1. Mg3Be3Se4Te2 (P3m1, #156): DFT (PBEsol) lowest optical phonon at the zone centre (negative if imaginary) 25.27 cm⁻¹
2. Sc3AlSi2 (Immm, #71), under +3.38% shear between [100] and [010]: hybrid DFT (HSE06) lowest optical phonon at the zone centre (negative if imaginary) 154.4 cm⁻¹
3. InGa4P3As2 (R3m): DFT (r2SCAN) (remark: without LO-TO splitting) highest zone-center phonon frequency 380 cm⁻¹
4. ordered K1.5Na1.5H2F (Cm, #8): DD-r²SCANH calculated band gap 6.4 eV
5. SnGe5 (P-4m2): DFT (r2SCAN) volume 25 Å³ per atom
6. Hg2ZnSe3 (P3m1, #156), at a pressure of 2 GPa: DFT (PBEsol) calculated band gap 0.0 eV
7. fluorite ThO2, at a pressure of 3 GPa: DFT (r2SCAN) lowest optical phonon at the zone centre (negative if imaginary) 284.8 cm⁻¹, mean lattice thermal conductivity at 300 K 19.02 W/(m K), mean lattice thermal conductivity at 300 K with a single isotope of each element 19.03 W/(m K) [measured: ThO2 (Fm-3m) at ambient pressure: thermal conductivity = 10 W/(m K)]
8. ordered Hf0.5Ti2.5MoGa2 (C2/m, #12), +2.4% isotropic strain within the (001) plane: DFT (r2SCAN) lattice constant a 8.875 Å, lattice constant b 6.990 Å, lattice constant c 6.778 Å, density 7.423 g/cm³, mean distance to the nearest neighbour 2.719 Å, shortest distance from Hf to its first shell of neighbours 2.733 Å